Q: What does LDA give for the (11-20) surface of Al3P2As [P3m1] (5.9 Å film)?
A: The ionization energy is 5.56 eV.

Q: What does PBE give for a (10-10) film of ZnS (about 13 Å thick, with O for the outermost S)?
A: The ionization energy is 5.58 eV.

Task: estimate the PBEsol result for the InAlPSb(11-20) surface [R3m, No. 160] (d_slab = 6.3 Å).
Answer: ionization energy 5.00 eV

Task: estimate the HSE06@PBE result for a neutral vacancy on the Te sublattice (V_Te) (next to 1 Bi and 2 Sb) in a sheet of BiSbTe3 (cell size N_atoms = 20) (remark: doubtful).
Answer: ionization energy 4.72 eV

Q: What does PBEsol give for the Pb5S3Te2(11-20) surface [R-3m, No. 166] (d_slab = 4.3 Å)?
A: The ionization energy is 4.67 eV.

Task: estimate the PBE result for the zirconium germanate(0 1 0) surface [Cmmm, No. 65] (d_slab = 13.5 Å).
Answer: ionization energy 7.33 eV

Task: estimate the LDA result for the (110) surface of In2PAs [I-42d] (4.2 Å film).
Answer: ionization energy 5.32 eV

Task: estimate the PBE result for the In3PAs2(11-20) surface [P3m1, No. 156] (d_slab = 6.4 Å).
Answer: ionization energy 4.91 eV

Task: estimate the PBEsol result for the GaAl4P3Sb2(11-20) surface [R3m, No. 160] (d_slab = 8.1 Å).
Answer: ionization energy 5.13 eV

Task: estimate the PBE result for the GeSiO4(0 0 1) surface [P2_1, No. 4] (d_slab = 14.3 Å).
Answer: ionization energy 8.07 eV

Task: estimate the PBE+D3(BJ) result for the (11-20) surface of In4GaP5 [R3m] (8.3 Å film).
Answer: ionization energy 5.39 eV

Task: estimate the r²SCAN+rVV10 result for an ultrathin sheet of WMoSe3Te (remark: doubtful).
Answer: ionization energy 5.50 eV

Q: What does rVV10 give for an ultrathin sheet of 2H-tungsten ditelluride (layer count 1)?
A: The ionization energy is 4.82 eV.

Q: What does WC give for the In2GaP3(0 1 0) surface [Imm2, No. 44] (d_slab = 18.2 Å)?
A: The ionization energy is 5.01 eV.

Q: What does PBEsol give for the YScAl2N4(11-20) surface [R-3m, No. 166] (d_slab = 6.2 Å)?
A: The ionization energy is 3.57 eV.

Task: estimate the r2SCAN result for the (100) surface of Al5PAs4 [I-4] (17.8 Å film).
Answer: ionization energy 4.94 eV

Task: estimate the LDA result for the Al2PAs(11-20) surface [R3m, No. 160] (d_slab = 7.9 Å).
Answer: ionization energy 5.73 eV

Task: estimate the LDA result for the PbCdSSe(11-20) surface [R3m, No. 160] (d_slab = 8.1 Å).
Answer: ionization energy 5.04 eV

Q: What does PBEsol give for the (100) surface of In2O3 [C2/m] (11.6 Å film)?
A: The ionization energy is 6.43 eV.
As measured, In2O3 (Ia-3) has an ionisation energy of 8.15 eV.

Task: estimate the PBE+D3(BJ) result for an ultrathin sheet of ZnTiSb2 [R3m, No. 160] (layer count 1) (remark: doubtful).
Answer: ionization energy 4.48 eV

Q: What does SCAN give for an ultrathin sheet of HfSnSe2S2?
A: The ionization energy is 6.32 eV.

Q: What does PBE give for the Ga2AlAsSb2(11-20) surface [P3m1, No. 156] (d_slab = 8.6 Å)?
A: The ionization energy is 4.79 eV.

Task: estimate the LDA result for the (001) surface of MgZnO2 [I41/amd] (10.6 Å film).
Answer: ionization energy 4.87 eV

Q: What does HSE03 give for the (001) surface of AlTaO4 [C2/m] (12.3 Å film)?
A: The ionization energy is 7.77 eV.

Q: What does PBE give for an ultrathin sheet of WMoO6 [Pmc2_1, No. 26] (layer count 1) (remark: doubtful)?
A: The ionization energy is 8.58 eV.

Task: estimate the HSE06@PBE result for the (010) surface of MgZn3O4 [Amm2] (11.9 Å film) (remark: doubtful: the k-points may have missed a band edge, or a crossing of bands).
Answer: ionization energy 6.33 eV

Task: estimate the HSE06@PBE result for the ferroelectric sodium nitrite(1 1 0) surface (d_slab = 9.1 Å).
Answer: ionization energy 7.00 eV

Task: estimate the PBE0@PBE result for the ferroelectric lithium niobate(11-20) surface (d_slab = 7.7 Å).
Answer: ionization energy 8.71 eV

Q: What does PBE give for the thallium pyrovanadate(10-10) surface [P-3m1, No. 164] (d_slab = 10.5 Å)?
A: The ionization energy is 5.77 eV.

Task: estimate the PBE result for the (11-20) surface of MgZnSe2 [P3m1] (10.4 Å film).
Answer: ionization energy 5.96 eV

Q: What does PBEsol give for the TlBiSeTe(11-20) surface [R3m, No. 160] (d_slab = 6.6 Å)?
A: The ionization energy is 4.40 eV.

Q: What does PBEsol give for a (10-10)-cut slab of sodium bismuthide (~9 Å thick, outermost Na replaced by Li)?
A: The ionization energy is 3.42 eV.